DFT results

We ran PBEsol on HSE06 geometries on yttrium substituting for hafnium neighboring a hydrogen interstitial in monoclinic hafnium oxide (P2_1/c) (charge -1, spin 1/2, about C1 symmetry, nucleus: Hf with 7 O at 2.05 to 2.24 Å, 3.54 Å from the atom with the most spin) (remark: this charge is never the stable one) and found that its Voronoi spin population of the atom is 0.015 electrons.